We ran r²SCAN on monoclinic Li2BaCaAl2N4 in P21/c and found that its net magnetic moment is 0.00 μB per atom.
When rhombohedral Ag2MgHf3Se8 in R-3m is calculated with HSE, the net magnetic moment is 0.00 μB per atom.
We ran r²SCAN on trigonal Tl2MoO6 in P321 and found that its net magnetic moment is 0.00 μB per atom.
When triclinic SrMg5Sn3N8 in P1 is calculated with r²SCAN, the net magnetic moment is 0.00 μB per atom.
When orthorhombic Y3NiPd in Pnnm is calculated with r²SCAN, the density is 6.04 g/cm³, the energy above competing phases is 12 meV/atom, the cohesive energy is 4.74 eV/atom and the states at Fermi level is 0.81 per eV per atom.
When CaLaRu4Si4 in P4/mmm is calculated with r²SCAN, the volume is 17.4 Å³ per atom.
When the (212) surface of Sb(N3)3 in P-1 is calculated with r²SCAN+rVV10, the surface energy is 0.22 J/m².
We ran r²SCAN on B2AsP in I-42d and found that its density is 4.19 g/cm³, its energy above competing phases is 19 meV/atom and its cohesive energy is 4.93 eV/atom.
We ran r²SCAN on trigonal CsCu6 in P-3m1 (ISPIN = 1) and found that its formation energy is 0.14 eV per atom.
When AgMg6ScS8 in Fm-3m is calculated with r²SCAN, the shear modulus is 48 GPa and the Young's modulus is 119 GPa.
We ran r²SCAN on tetragonal CsHf2Ir8Sb2 in P4/mmm and found that its density is 14.41 g/cm³, its energy above competing phases is 34 meV/atom, its cohesive energy is 6.45 eV/atom and its states at Fermi level is 0.70 per eV per atom.
We ran r²SCAN on a (20-21) slab of hexagonal Sc2TiCO2 in P63/mmc (remark: perhaps lowered by a distortion) and found that its surface energy is 1.64 J/m².